First-principles data

orthorhombic (Pca2_1) ZrO2(001) ferroelectric capacitor with Ta-terminated TaC(111) electrodes at zero bias, 8-cation-layer film, NaCl-type TaC coherently strained to it, single domain, atomically abrupt interfaces, cubic fluorite as the polarization reference; LDA on r²SCAN+rVV10 geometries (remark: the same calculation in r2SCAN+rVV10 missed its lab check; includes any change in the interface's bonding); change in electron barrier height on polarisation reversal (pointing away from the electrode minus towards it): -0.72 eV
wurtzite-phase Ga0.67Sc0.33N (0001) layer between two grounded N-terminated VN (111) contacts, 8 cation layers thick, ordered alloy with minority cations in zigzag chains, rock-salt VN strained to match the film, abrupt interfaces, single domain; r²SCAN+rVV10 (remark: this method missed its lab check; an electrode reconstructed; includes any change in the interface's bonding); change in electron barrier height on polarisation reversal (pointing away from the electrode minus towards it): 0.36 eV; effective electrode screening length (λ_eff): 0.014 Å
wurtzite-phase Al0.67Sc0.33N(0001) layer between two tungsten (110) contacts held at the same potential, 10 cation layers thick, ordered alloy with zigzag minority-cation chains, bcc W strained to match the film, abrupt interfaces, single domain; RPBE on r²SCAN+rVV10 geometries (remark: the same calculation in r2SCAN+rVV10 missed its lab check; includes any change in the interface's bonding); change in electron barrier height on polarisation reversal (pointing away from the electrode minus towards it): -0.50 eV
a shorted capacitor of polar (Pca21) Hf0.5Zr0.5O2 (001) between O-ended IrO2(100) electrodes, 8 cation planes thick, ordered alloy, rutile IrO2 strained to fit the film, abrupt single-domain model, polarization counted from cubic fluorite, with 1 O added for each outermost cation at its top interface, at the top electrode; spin-polarized r²SCAN+rVV10 on geometries relaxed without spin (remark: the same calculation in r2SCAN+rVV10 missed its lab check; carriers spilled into the film in r2SCAN+rVV10, so barriers and fields reflect a pinned band edge, not the interface; includes any change in the interface's bonding); change in electron barrier height on polarisation reversal (pointing away from the electrode minus towards it): -1.25 eV
short-circuited Mo(110)/HfO2(001)/Mo(110) capacitor with a polar Pca2_1 film, 8 cation planes thick, bcc Mo strained to fit the film, abrupt single-domain model, polarization counted from cubic fluorite, with 1/2 O added and 1/2 H added for each outermost cation at its top interface, at the bottom electrode; RPBE on r²SCAN+rVV10 geometries (remark: the same calculation in r2SCAN+rVV10 missed its lab check; includes any change in the interface's bonding); change in electron barrier height on polarisation reversal (pointing away from the electrode minus towards it): -0.49 eV
short-circuited capacitor of orthorhombic Pca2_1 Hf0.5Zr0.5O2(001) with TaC(001) electrodes, d = 8 cation planes, ordered cation sublattice, B1-phase TaC strained to be commensurate with the film, one domain, abrupt junctions, P referred to the cubic fluorite parent phase; LDA on r²SCAN+rVV10 geometries (remark: the same calculation in r2SCAN+rVV10 missed its lab check; the electrode is strained by up to 5.3%; includes any change in the interface's bonding); change in electron barrier height on polarisation reversal (pointing away from the electrode minus towards it): 1.45 eV
capacitor stack at 0 V (film: wurtzite Al0.86Sc0.14N (0001), both electrodes: N-terminated WN (0001)), film thickness: 8 cation planes, alloy order: zigzag minority-cation chains, electrodes: NiAs-type WN strained to the film, interfaces: abrupt, single domain; TASK on r²SCAN+rVV10 geometries (remark: the same calculation in r2SCAN+rVV10 missed its lab check; an electrode reconstructed; includes any change in the interface's bonding); change in electron barrier height on polarisation reversal (pointing away from the electrode minus towards it): -0.38 eV
wurtzite-phase Zn0.67Mg0.33O (0001) layer between two grounded Si-terminated NiSi2 (111) contacts, 8 cation planes thick, ordered alloy (minority cations in zigzag chains), epitaxially strained fluorite-structure NiSi2, ideally abrupt interfaces, single polar domain; PBEsol with a finer k-mesh on r²SCAN+rVV10 geometries (remark: the same calculation in r2SCAN+rVV10 missed its lab check; carriers spilled into the film in r2SCAN+rVV10, so barriers and fields reflect a pinned band edge, not the interface; includes any change in the interface's bonding); change in electron barrier height on polarisation reversal (pointing away from the electrode minus towards it): 0.04 eV
orthorhombic (Pca2_1) Hf0.5Zr0.5O2(001) ferroelectric capacitor with N-terminated WN(0001) electrodes at zero bias, 8 cation layers thick, ordered alloy, NiAs-type WN strained to match the film, abrupt interfaces, single domain, polarization relative to cubic fluorite; PBEsol on r²SCAN+rVV10 geometries (remark: the same calculation in r2SCAN+rVV10 missed its lab check; the electrode is strained by up to 7.2%; the relaxation didn't fully converge; an electrode reconstructed; includes any change in the interface's bonding); change in electron barrier height on polarisation reversal (pointing away from the electrode minus towards it): -1.81 eV
short-circuited Mo(110)/Hf0.5Zr0.5O2(001)/Mo(110) capacitor with a polar Pca2_1 film, 8 cation planes thick, ordered alloy, bcc Mo strained to fit the film, abrupt single-domain model, polarization counted from cubic fluorite, with Ti in place of the metal of the electrode's first plane at its top interface, at the bottom electrode; PBEsol with a finer k-mesh on r²SCAN+rVV10 geometries (remark: the same calculation in r2SCAN+rVV10 missed its lab check; a band edge is near the Fermi level in r2SCAN+rVV10, so carriers may spill into the film; electrons in the film probably pin an interface's barrier; includes any change in the interface's bonding); change in electron barrier height on polarisation reversal (pointing away from the electrode minus towards it): -0.16 eV
wurtzite-phase Al0.67Sc0.33N (0001) layer between two grounded Ti-terminated TiN (111) contacts, 8 cation planes thick, ordered alloy with zigzag chains of the rarer cation, rock-salt TiN strained to fit the film, abrupt single-domain model, with 1/3 H added for each outermost cation at its top interface, at the top electrode; RPBE on r²SCAN+rVV10 geometries (remark: the same calculation in r2SCAN+rVV10 missed its lab check; the electrode is strained by up to 5.6%; includes any change in the interface's bonding); change in electron barrier height on polarisation reversal (pointing away from the electrode minus towards it): -0.67 eV
a shorted capacitor of polar (Pca21) HfO2 (001) between Ir(111) electrodes, 8 cation planes thick, fcc Ir strained to fit the film, abrupt single-domain model, polarization counted from cubic fluorite; LDA on r²SCAN+rVV10 geometries (remark: the same calculation in r2SCAN+rVV10 missed its lab check; the electrode is strained by up to 6.4%; includes any change in the interface's bonding); change in electron barrier height on polarisation reversal (pointing away from the electrode minus towards it): -0.29 eV
shorted capacitor of polar (Pca21) Hf0.5Zr0.5O2 (001) on Ti-ended TiN(111) and under Al(111), 8 cation planes thick, ordered alloy, rock-salt TiN and fcc Al strained to fit the film, abrupt single-domain model, polarization counted from cubic fluorite, at the top electrode; r²SCAN+rVV10 (remark: this method missed its lab check; the top electrode is strained by up to 6.9%; an electrode reconstructed; includes any change in the interface's bonding); change in electron barrier height on polarisation reversal (pointing away from the electrode minus towards it): -0.45 eV; effective electrode screening length (λ_eff): -0.037 Å
wurtzite-phase Al0.67Sc0.33N(0001) layer between two molybdenum (110) contacts held at the same potential, 8 cation planes thick, ordered alloy with zigzag chains of the rarer cation, bcc Mo strained to fit the film, abrupt single-domain model, with Hf in place of all the outermost cations at its top interface, at the bottom electrode; PBEsol with a finer k-mesh on r²SCAN+rVV10 geometries (remark: the same calculation in r2SCAN+rVV10 missed its lab check; includes any change in the interface's bonding); change in electron barrier height on polarisation reversal (pointing away from the electrode minus towards it): -0.50 eV
a shorted capacitor of polar (Pca21) HfO2 (111) between Ru(0001) electrodes, 6 cation planes thick, hcp Ru strained to fit the film, abrupt single-domain model, polarization counted from cubic fluorite, with 1/2 N added for each outermost cation at its top interface, at the top electrode; RPBE on r²SCAN+rVV10 geometries (remark: the same calculation in r2SCAN+rVV10 missed its lab check; includes any change in the interface's bonding); change in electron barrier height on polarisation reversal (pointing away from the electrode minus towards it): -0.02 eV
orthorhombic (Pca2_1) Hf0.5Zr0.5O2(001) ferroelectric capacitor with O-terminated RuO2(100) electrodes at zero bias, 8 cation planes thick, ordered alloy, rutile RuO2 strained to fit the film, abrupt single-domain model, polarization counted from cubic fluorite, with 1/2 O removed and 1/2 N added for each outermost cation at its top interface, at the top electrode; RPBE on r²SCAN+rVV10 geometries (remark: the same calculation in r2SCAN+rVV10 missed its lab check; an electrode reconstructed; sensitive to spin; includes any change in the interface's bonding); change in electron barrier height on polarisation reversal (pointing away from the electrode minus towards it): 0.88 eV
a shorted capacitor of polar (Pca21) HfO2 (001) between Ti-ended TiN(111) electrodes, 8 cation planes thick, rock-salt TiN strained to fit the film, abrupt single-domain model, polarization counted from cubic fluorite, with 1/2 O added for each outermost cation at its top interface, at the bottom electrode; LDA on r²SCAN+rVV10 geometries (remark: the same calculation in r2SCAN+rVV10 missed its lab check; includes any change in the interface's bonding); change in electron barrier height on polarisation reversal (pointing away from the electrode minus towards it): -0.25 eV
a shorted capacitor of tetragonal (P4mm) PbTiO3 (001) between RuO2-ended SrRuO3(001) electrodes, 17 cation planes thick, ending in PbO, cubic perovskite SrRuO3 strained to fit the film, abrupt single-domain model, with Ca in place of all the outermost cations at its top interface, at the top electrode; RPBE on r²SCAN+rVV10 geometries (remark: the same calculation in r2SCAN+rVV10 missed its lab check; sensitive to spin; a band edge is near the Fermi level in r2SCAN+rVV10, so carriers may spill into the film; includes any change in the interface's bonding); change in electron barrier height on polarisation reversal (pointing away from the electrode minus towards it): 1.35 eV
short-circuited W(110)/Hf0.5Zr0.5O2(001)/W(110) capacitor with a polar Pca2_1 film, 8 cation planes thick, ordered alloy, bcc W strained to fit the film, abrupt single-domain model, polarization counted from cubic fluorite, with 1/2 N added for each outermost cation at its top interface, at the top electrode; r²SCAN+rVV10 (remark: this method missed its lab check; includes any change in the interface's bonding); change in electron barrier height on polarisation reversal (pointing away from the electrode minus towards it): -0.22 eV; effective electrode screening length (λ_eff): -0.016 Å
short-circuited SrVO3(001)/Hf0.5Zr0.5O2(001)/SrVO3(001) capacitor with a polar Pca2_1 film and VO2-terminated electrodes, 8 cation planes thick, ordered alloy, cubic perovskite SrVO3 strained to fit the film, abrupt single-domain model, polarization counted from cubic fluorite; LDA on r²SCAN+rVV10 geometries (remark: the same calculation in r2SCAN+rVV10 missed its lab check; the electrode is strained by up to 6.8%; an electrode reconstructed; sensitive to spin; includes any change in the interface's bonding); change in electron barrier height on polarisation reversal (pointing away from the electrode minus towards it): -0.35 eV
MFM capacitor of tetragonal (P4mm) PbTiO3 (001) with its Ru-terminated RuAl(001) top and bottom electrodes shorted, 16 cation planes thick, ending in TiO2 below and PbO above, CsCl-type RuAl strained to fit the film, abrupt single-domain model, at the bottom electrode; PBEsol on r²SCAN+rVV10 geometries (remark: the same calculation in r2SCAN+rVV10 missed its lab check; the electrode is strained by up to 8.0%; carriers spilled into the film in r2SCAN+rVV10, so barriers and fields reflect a pinned band edge, not the interface; includes any change in the interface's bonding); change in electron barrier height on polarisation reversal (pointing away from the electrode minus towards it): 0.83 eV
wurtzite-phase ZnO (0001) layer between two grounded N-terminated HfN (111) contacts, sharp-interface monodomain model, 8 cation planes, HfN (NaCl prototype, Fm-3m) strained to the film's in-plane cell; r²SCAN+rVV10 (remark: this method missed its lab check; an electrode reconstructed; sensitive to the k-mesh; carriers spilled into the film in r2SCAN+rVV10, so barriers and fields reflect a pinned band edge, not the interface; includes any change in the interface's bonding); change in electron barrier height on polarisation reversal (pointing away from the electrode minus towards it): -0.92 eV; effective electrode screening length (λ_eff): -0.046 Å
a shorted capacitor of polar (Pca21) HfO2 (111) between Au(111) electrodes, 6 cation planes thick, fcc Au strained to fit the film, abrupt single-domain model, polarization counted from cubic fluorite; RPBE on r²SCAN+rVV10 geometries (remark: the same calculation in r2SCAN+rVV10 missed its lab check; the electrode is strained by up to 7.7%; an electrode reconstructed; includes any change in the interface's bonding); change in electron barrier height on polarisation reversal (pointing away from the electrode minus towards it): 0.52 eV